m-HfO$_2$, complex formed by N incorporated on the O sublattice and interstitial Cu, charge +1, spin 1/2, on the O site with 3 Hf at a mean 2.08 Å, about C1 symmetry, nucleus: Hf with 6 O at 2.05 to 2.23 Å and 1 N at 2.14 Å, 2.9 Å from the atom with the most spin by r²SCAN on HSE06 geometries (remark: hardly checked against measurements for such a metal; the isotropic part lacks core polarization) -> isotropic hyperfine coupling constant of ¹⁷⁷Hf -6.93 MHz, axial part (A∥ − A$_{iso}$)/2 of the ¹⁷⁷Hf hyperfine tensor -0.16 MHz